Simulation summary

- Np(SeO₃)₂ (space group P2₁/c): DFT (r2SCAN) average electron effective mass 14.00 m_e
- Sr₅FeMo₄O₁₅ (space group P1): r2SCAN+U average electron effective mass 2.70 m_e
- Ba3Ag3InTe6 (space group Cmc21): r2SCAN+rVV10 average electron effective mass 0.25 m_e
- HgMnSe₂ (space group P3m1): r2SCAN+rVV10 average electron effective mass 0.66 m_e
- RaAg₂SnSe₄ (space group I222): r2SCAN+rVV10 average electron effective mass 0.27 m_e
- Pr₅O₄(TeO₃)₂Br₃ (space group C2/m): DFT (r2SCAN) average electron effective mass 1.10 m_e
- Sr₂TbRuO₆ (space group P2₁/c): DFT (r2SCAN) average electron effective mass 1.00 m_e
- C₈H₂₀I₄N₂Pb (space group P2₁/c): r2SCAN+rVV10 average electron effective mass 0.37 m_e
- Gd₃Y₅O₁₂ (space group P1): DFT (r2SCAN) average electron effective mass 0.66 m_e
- Na₁₄Cd₂O₉ (space group P3̄): DFT (r2SCAN) average electron effective mass 0.36 m_e
- Cs2Hg2PdCl8 (space group C2/m): r2SCAN+rVV10 average electron effective mass 2.90 m_e
- BaBiIO₆ (space group P312): DFT (r2SCAN) average electron effective mass 2.60 m_e